Simulation summary

With r²SCAN, we obtain for La2MoO6 (space group P21/c) a polaron effective mass m*p (electron) of 6.9 mₑ.
With r2SCAN+rVV10 and r2SCAN, we obtain for orthorhombic Ca3GeSe4 (space group Pmm2) a polaron effective mass m*p (electron) of 0.61 mₑ.
Calculations on orthorhombic Cs2Te2 (space group Pbam) with r2SCAN+rVV10 and r2SCAN yield a polaron effective mass m*p (electron) of 2.2 mₑ.
Calculations on cubic InAl3As4 (space group P-43m) with r²SCAN yield a polaron effective mass m*p (electron) of 0.52 mₑ and a m_pol (holes) of 0.59 mₑ.
Calculations on tetragonal LaPS4 (space group I41/acd) with r2SCAN+rVV10 and r2SCAN yield a polaron effective mass m*p (electron) of 5.5 mₑ.
With r²SCAN, we obtain for tetragonal HfTi2Ni4Sb4 (space group I-42m) a polaron effective mass m*p (electron) of 1.3 mₑ.
With r²SCAN, we obtain for zinc rhodium oxide spinel a polaron effective mass m*p (electron) of 0.72 mₑ and a m_pol (holes) of 3.7 mₑ.
Calculations on Ga2Ti2O7 (space group P21/c) with r²SCAN yield a polaron effective mass m*p (electron) of 15 mₑ.